First-principles data

r2SCAN+rVV10 predicts that Zr2WSiS8 (space group P312, no. 149) has a theoretical density of 4.21 g/cm3, an energy above the convex hull of competing phases of 109 meV per atom, a cohesive energy per atom of 5.36 eV/atom and a N(EF) of 0.05 per eV per atom.

r2SCAN+rVV10 predicts that Cu2MgTe2 (space group P-3m1, no. 164) has a theoretical density of 6.28 g/cm3 and a cohesive energy per atom of 3.37 eV/atom.

r2SCAN gives Ti4VC5 (space group I4/m, no. 87) a theoretical density of 5.10 g/cm3, an energy above the convex hull of competing phases of 12 meV per atom, a cohesive energy per atom of 7.03 eV/atom and a N(EF) of 0.26 per eV per atom.

r2SCAN+rVV10 predicts that MgTe9 (space group C2) has a theoretical density of 5.87 g/cm3, an energy above the convex hull of competing phases of 35 meV per atom and a cohesive energy per atom of 2.61 eV/atom.

r2SCAN gives YNi4P2 (space group P4_2/mnm, no. 136) a theoretical density of 7.19 g/cm3, an energy above the convex hull of competing phases of 9 meV per atom, a cohesive energy per atom of 5.06 eV/atom and a N(EF) of 0.70 per eV per atom.

r2SCAN gives Zr5Al2B8 (space group P-6m2, no. 187) a theoretical density of 5.31 g/cm3, a cohesive energy per atom of 6.53 eV/atom and a N(EF) of 0.289 per eV per atom.

PBEsol predicts that Hf3TiN4 (space group I4/mmm, no. 139) has a theoretical density of 12.11 g/cm3, an energy above the convex hull of competing phases of 33 meV per atom and a N(EF) of 0.36 per eV per atom.

r2SCAN predicts that V4Be2C5 (space group P-3m1, no. 164) (treated as non-magnetic) has a theoretical density of 5.12 g/cm3, a cohesive energy per atom of 6.30 eV/atom and a N(EF) of 0.262 per eV per atom.

r2SCAN gives MgAu4Zn3 (space group R3) a theoretical density of 12.83 g/cm3, an energy above the convex hull of competing phases of 7 meV per atom and a N(EF) of 0.26 per eV per atom.

In experiments on Bi4Ti3O12 (phase not stated), the density is 7.85 g/cm³ (298 K, orthorhombic crystals). r2SCAN+U gives BIT (Bi4Ti3O12) (space group Pc, no. 7) a theoretical density of 7.93 g/cm3 and an energy above the convex hull of competing phases of -15 meV per atom.

r2SCAN+rVV10 gives CsHTe (space group I4/m, no. 87) a theoretical density of 4.47 g/cm3, an energy above the convex hull of competing phases of 25 meV per atom and a cohesive energy per atom of 2.58 eV/atom.

r2SCAN+U predicts that TiV2O6 (space group P2_1, no. 4) has a theoretical density of 4.51 g/cm3 and an energy above the convex hull of competing phases of 19 meV per atom.

r2SCAN predicts that dizirconium trioxide (Zr2O3) (space group P4_2/nmc, no. 137) has a theoretical density of 6.79 g/cm3, an energy above the convex hull of competing phases of 25 meV per atom, a cohesive energy per atom of 7.35 eV/atom and a N(EF) of 0.16 per eV per atom.

r2SCAN gives Tc3N (space group P-3m1, no. 164) a theoretical density of 10.70 g/cm3, an energy above the convex hull of competing phases of 22 meV per atom, a cohesive energy per atom of 6.07 eV/atom and a N(EF) of 0.57 per eV per atom.

r2SCAN predicts that ZnAl2As2Te (space group Pmn2_1, no. 31) has a theoretical density of 4.46 g/cm3, an energy above the convex hull of competing phases of 29 meV per atom and a cohesive energy per atom of 3.36 eV/atom.

r2SCAN predicts that Pt2ZrO4 (space group I4_1/a, no. 88) has a theoretical density of 11.39 g/cm3, an energy above the convex hull of competing phases of 178 meV per atom, a cohesive energy per atom of 5.77 eV/atom and a N(EF) of 0.11 per eV per atom.

Experiment gives ZnGeAs2 (chalcopyrite, I-42d) a density of 5.32 g/cm³. r2SCAN+rVV10 gives zinc germanium diarsenide (ZnGeAs2) (space group P-4m2, no. 115) a theoretical density of 5.37 g/cm3, an energy above the convex hull of competing phases of 27 meV per atom, a cohesive energy per atom of 3.16 eV/atom and a N(EF) of 0.02 per eV per atom.

r2SCAN predicts that Zr2SbN (space group P6_3/mmc, no. 194) has a theoretical density of 7.55 g/cm3, a cohesive energy per atom of 5.91 eV/atom and a N(EF) of 0.403 per eV per atom.

r2SCAN predicts that HfTa4MoAs6 (space group P3m1, no. 156) has a theoretical density of 11.45 g/cm3, an energy above the convex hull of competing phases of 31 meV per atom, a cohesive energy per atom of 5.72 eV/atom and a N(EF) of 0.20 per eV per atom.

r2SCAN+rVV10 predicts that InPo (space group Pm-3m, no. 221) has a theoretical density of 8.85 g/cm3, an energy above the convex hull of competing phases of 259 meV per atom, a cohesive energy per atom of 2.58 eV/atom and a N(EF) of 0.67 per eV per atom.

r2SCAN predicts that Ni5Ag7Zn2Al2Ge2 (space group P4/mmm, no. 123) has a theoretical density of 9.01 g/cm3, an energy above the convex hull of competing phases of 56 meV per atom, a cohesive energy per atom of 3.59 eV/atom and a N(EF) of 0.32 per eV per atom.

r2SCAN predicts that Al3O3(PO4) (space group P31m, no. 157) has a theoretical density of 2.92 g/cm3, an energy above the convex hull of competing phases of 75 meV per atom and a cohesive energy per atom of 6.08 eV/atom.

r2SCAN+U predicts that CoFeO3 (space group Pnma, no. 62) has a theoretical density of 6.07 g/cm3 and an energy above the convex hull of competing phases of 101 meV per atom.

Measurements on TlPrTe2 (R-3m) find a density of 6.76 g/cm³ (α-NaFeO2 type, X-ray density). r2SCAN+rVV10 gives TlPrTe2 (space group R-3m) a theoretical density of 6.82 g/cm3 and an energy above the convex hull of competing phases of -25 meV per atom.